Simulation summary

Formula  Case  Functional  Remark  Result
α-cristobalite SiO2(101) with 4.9 single silanols per nm²  Mo(CO)6 adsorbed, 1.63 nm² cell  transition-state theory on optB88-vdW//r2SCAN+rVV10  not checked against measurements  Arrhenius activation energy of molecular desorption (250 °C) 0.55 eV; log10 of the rate constant of molecular desorption in s⁻¹ (150 °C) 10.0; log10 of the rate constant of molecular desorption in s⁻¹ (250 °C) 11.3; log10 of the rate constant of molecular desorption in s⁻¹ (350 °C) 12.2; log10 of the rate constant of molecular desorption in s⁻¹ (450 °C) 12.7
W(110) (clean surface)  reaction ZrCp(NMe2)3 → Zr(C5H5)(NMe2)2* + NMe2* (ZrCp(NMe2)3 = (cyclopentadienyl)tris(dimethylamido)zirconium) at a full inhibitor layer of butanethiol (bound by BuSH → C4H9S* + ½ H2; 6.1 per nm²), cell footprint 1.48 nm², gas pressure set to 10 Pa  transition-state theory on optB88-vdW//r2SCAN+rVV10  not checked against measurements; a surface atom is drawn up, over an unknown barrier; from a constrained structure, not a true saddle; with estimated vibrations  log10 of the rate constant of the reaction from the adsorbed state in s⁻¹ (250 °C) -86.0
Mo(110) (clean surface)  reaction MoCl5 → MoCl4* + Cl* at a full inhibitor layer of (dimethylamino)dimethyl(3,3,3-trifluoropropyl)silane (bound by SiMe2(C2H4CF3)(NMe2) → SiC7H15NF3* + ½ H2; 2.0 per nm²), cell footprint 1.54 nm²  r2SCAN+rVV10  not checked against measurements; other bonds change too  reaction energy (from the separated reactants to the adsorbed products) -5.72 eV
hydroxylated wurtzite ZnO(0001), with 5.6 bridging OH per nm²  reaction O-H* + Hf(NMe2)4 → O-Hf(NMe2)3* + HNMe2 (Hf(NMe2)4 = tetrakis(dimethylamido)hafnium) at a full inhibitor layer of (dimethylamino)trimethylsilane (bound by SiMe3(NMe2) + H* → SiC3H9* + C2H7N; 2.8 per nm²), 1.44 nm² cell, gas at 10 Pa  transition-state theory on r2SCAN+rVV10  not checked against measurements; the polar slab has an unscreened field; with estimated vibrations  log10 of the net rate per site in s⁻¹, ignoring competing reactions (150 °C) -35.5; log10 of the net rate per site in s⁻¹, ignoring competing reactions (250 °C) -30.1; log10 of the net rate per site in s⁻¹, ignoring competing reactions (350 °C) -26.5
amorphous Al<sub>2</sub>O<sub>3</sub> with an OH density of 7.2 nm⁻², functionalized through Ru(chd)(CO)<sub>3</sub> → Ru(chd)(CO)<sub>2</sub>* + CO, chd = cyclohexadiene  H2 adsorbed, cell footprint 1.11 nm²  r2SCAN+rVV10  one patch of a glass that a learned potential made; the slab has a lower form  change in the cell's dipole moment on adsorption (positive if its positive end points outward) 0.00 e Å; zero-point correction to the adsorption energy 0.06 eV; harmonic entropy of adsorption (250 °C, 1 bar) -81 J/(mol K)
amorphous HfO2 with 6.7 OH per nm²  reaction O-H* + HfI4 → O-HfI3* + HI at a full inhibitor layer of (dimethylamino)trimethylsilane (bound by SiMe3(NMe2) + H* → SiC3H9* + C2H7N; 2.5 per nm²), 1.19 nm² cell, gas at 10 Pa  transition-state theory on optB88-vdW//r2SCAN+rVV10  not checked against measurements; one patch of a glass that a learned potential made; with estimated vibrations  log10 of the net rate per site in s⁻¹, ignoring competing reactions (150 °C) -7.1; log10 of the net rate per site in s⁻¹, ignoring competing reactions (250 °C) -6.1; log10 of the net rate per site in s⁻¹, ignoring competing reactions (350 °C) -5.4
Cu(111) (clean surface)  reaction C2H2N3* + H2O → triazole + OH* at a full inhibitor layer of 1,2,4-triazole (bound by triazole → C2H2N3* + ½ H2; 5.4 per nm²), cell footprint 1.48 nm²  optB88-vdW//r2SCAN+rVV10  r2SCAN+rVV10 missed its lab check on layers' densities and losses; from a constrained structure, not a true saddle  transition-state energy (relative to the separated reactants) 0.03 eV
clean TiN (100) facet  reaction [C4H9S]* + Si2Cl6 → Cl* + [C4H9S]Si(SiCl3)Cl2 at a full inhibitor layer of butanethiol (bound by BuSH → C4H9S* + ½ H2; 5.6 per nm²), cell footprint 1.78 nm², gas pressure set to 10 Pa  transition-state theory on optB88-vdW//r2SCAN+rVV10  not checked against measurements; from a constrained structure, not a true saddle; the final products' energy is unknown; the reference layer relaxed to a lower form; the top may be a constrained point on the way into the layer; with estimated vibrations  log10 of the net rate per site in s⁻¹, ignoring competing reactions (250 °C) -30.0; log10 of the net rate per site in s⁻¹, ignoring competing reactions (400 °C) -23.6; log10 of the net rate per site in s⁻¹, ignoring competing reactions (550 °C) -19.5
clean TiSi<sub>2</sub>(001) with the C54 structure  H2 adsorbed on a full inhibitor layer of bis(dimethylamino)dimethylsilane (bound by SiMe2(NMe2)2 → SiC4H12N* + C2H6N*; 1.3 per nm²), cell footprint 1.57 nm²  r2SCAN+rVV10  this method missed its lab check on layers' densities and losses; the slab has a lower form  molecular adsorption energy (negative if bound) -0.29 eV
dimerized Si(100)-(2×1) surface saturated with one H atom per dimer atom  reaction Si-H* + Mo(NtBu)2(NMe2)2 → Si-(Mo(NtBu)2(NMe2)2·H)* (Mo(NtBu)2(NMe2)2 = bis(tert-butylimido)bis(dimethylamido)molybdenum), cell footprint 2.36 nm²  optB88-vdW//r2SCAN+rVV10  r2SCAN+rVV10 missed its lab check on barriers  activation barrier (from the adsorbed state) 1.11 eV; transition-state energy (relative to the separated reactants) 0.23 eV
Ru(0001) (clean surface)  reaction NiCp2 → C10H9Ni* + H* (by C-H scission; NiCp2 = bis(cyclopentadienyl)nickel) at a full inhibitor layer of aniline (bound by aniline → C6H6N* + ½ H2; 1.9 per nm²), cell footprint 1.57 nm²  optB88-vdW//r2SCAN+rVV10  not checked against measurements; the top may be a constrained point on the way into the layer  transition-state energy (relative to the separated reactants) -0.63 eV; shift of the transition-state energy by the inhibitor (inhibited less uninhibited surface, each at its best site) 2.60 eV
clean c-TaN(100), distorted  reaction Ru(EtCp)2 → C14H17Ru* + H* (by C-H scission, with the H going to the surface's N; Ru(EtCp)2 = bis(ethylcyclopentadienyl)ruthenium), cell footprint 1.54 nm²  r2SCAN+rVV10  not checked against measurements; a structure isn't fully relaxed; the ideal slab's distortion is peculiar to this cell  reaction energy (from the separated reactants to the adsorbed products) -0.27 eV
bare Pt(111)  reaction [C4H10O3P]* + Ru(tmm)(CO)3 → [C4H10O3P]Ru(tmm)(CO)2* + CO (Ru(tmm)(CO)3 = tricarbonyl(trimethylenemethane)ruthenium) at a full inhibitor layer of butylphosphonic acid (bound by BuPO3H2 → PC4H10O3* + ½ H2; 4.8 per nm²), 1.67 nm² cell, gas at 10 Pa  transition-state theory on r2SCAN+rVV10  not checked against measurements; an unconfirmed saddle; with estimated vibrations  Arrhenius activation energy of the reaction from the adsorbed state (250 °C) 1.60 eV; log10 of the prefactor of the reaction from the adsorbed state in s⁻¹ (250 °C) 11.8; log10 of the rate constant of the reaction from the adsorbed state in s⁻¹ (250 °C) -3.7; log10 of the reverse rate constant in s⁻¹ (250 °C) 10.7; log10 of the reaction probability per collision (250 °C) -18.8
amorphous MoO3 with 4.1 OH per nm² (a model of molybdenum's native oxide), carrying the product of Ru(chd)(CO)3 → Ru(chd)(CO)2* + CO  reaction Ru(chd)(CO)2* + H2 → RuH(CO)2(chd·H)*, cell footprint 1.46 nm², gas pressure set to 10 Pa  transition-state theory on optB88-vdW//r2SCAN+rVV10  not checked against measurements; its electronic state is in doubt; one patch of a glass that a learned potential made; the precursor's own reaction is doubtful; with estimated vibrations  log10 of the rate constant of the reaction from the adsorbed state in s⁻¹ (250 °C) 4.8
native oxide of Co metal (wurtzite CoO(0001) model, 5.7 bridging OH groups per nm²)  reaction O-H* + MoO2Cl2 → O-MoO2Cl* + HCl at a full inhibitor layer of acetylacetone (enol) (bound by Hacac + OH* → C5H7O2* + H2O; 2.8 per nm²), less one molecule per cell,, cell footprint 1.40 nm², gas pressure set to 10 Pa  transition-state theory on HSE06-D3(BJ)//r2SCAN+rVV10  not checked against measurements; other bonds change too; with estimated vibrations  Arrhenius activation energy of desorption of the gaseous product (400 °C) 0.48 eV; log10 of the rate constant of desorption of the gaseous product in s⁻¹ (400 °C) 12.6
a-Si<sub>2</sub>N<sub>2</sub>O (NH<sub>2</sub>: 1.7 nm⁻², OH: 3.4 nm⁻², NH: 3.4 nm⁻²)  bis(ethylbenzene)molybdenum adsorbed, cell footprint 1.18 nm², gas pressure set to 10 Pa  transition-state theory on r2SCAN+rVV10  not checked against measurements; one patch of a glass that a learned potential made; the slab has a lower form  log10 of the equilibrium fractional coverage by the intact molecule, ignoring reactions (250 °C) -5.7
β-Si<sub>3</sub>N<sub>4</sub>(0001) with a mixed termination of Si-H at 6.0 nm⁻² and NH at 6.0 nm⁻²  reaction Ru(tmm)(CO)3 → Ru(tmm)(CO)2* + CO (Ru(tmm)(CO)3 = tricarbonyl(trimethylenemethane)ruthenium), cell footprint 1.50 nm², gas pressure set to 10 Pa  transition-state theory on optB88-vdW//r2SCAN+rVV10  r2SCAN+rVV10 missed its lab check on sticking probabilities; from a constrained structure, not a true saddle; with estimated vibrations  Arrhenius activation energy of the reaction from the adsorbed state (250 °C) 1.59 eV; log10 of the rate constant of the reaction from the adsorbed state in s⁻¹ (250 °C) -4.0; log10 of the reaction probability per collision (250 °C) -15.8
a-TiO<sub>2</sub> (4.1 OH/nm²) after the reaction O-H* + Mo(NtBu)2(NMe2)2 → O-Mo(NtBu)2(NMe2)* + HNMe2  H2 adsorbed, cell footprint 1.46 nm², gas pressure set to 10 Pa  transition-state theory on r2SCAN+rVV10  not checked against measurements; one patch of a glass that a learned potential made; the precursor's own reaction is doubtful  log10 of the equilibrium fractional coverage by the intact molecule, ignoring reactions (250 °C) -8.1